BaSr2Au6 in P6/mmm, (10-10) facet, 14.2 Å film by DFT (PBEsol) => electron work function 3.60 eV
HfTi2Al4 in I4/mmm, (101) facet, 12.4 Å film by DFT (PBEsol) => electron work function 4.46 eV
Rh3BSn in I4/mcm, (100) facet, 5.7 Å film by r²SCAN+SOC => electron work function 4.30 eV
MoVS4, nanosheet by vdW-DF3-opt2 => electron work function 6.22 eV
Sr2MgZn in Fm-3m, (110) surface, 8.4 Å film by DFT (PBEsol) => electron work function 2.90 eV
Sc2Pt4AlGe in Amm2, (010) facet, 7.0 Å film by r²SCAN+SOC => electron work function 3.92 eV
RuIrO4 in I41md, (110) surface, 8.9 Å film by optPBE-vdW => electron work function 6.04 eV
TaPd2Cu in I4/mmm, (100) facet, 7.7 Å film by r2SCAN meta-GGA => electron work function 4.85 eV
PtNiGa in C2/m, (100) facet, 12.0 Å film by HSE06 hybrid DFT => electron work function 4.74 eV
Mg2Zn3Al2, (010)-oriented slab, about 10 Å thick (on the ordered crystal's own axes), with Cd for the outermost Mg by r2SCAN meta-GGA => electron work function 4.42 eV
PtCu3 in R-3m, (11-20) facet, 4.0 Å film by r2SCAN meta-GGA => electron work function 4.78 eV
WPt3Ni in C2/c, (110) facet, 8.4 Å film by DFT (PBEsol) => electron work function 5.14 eV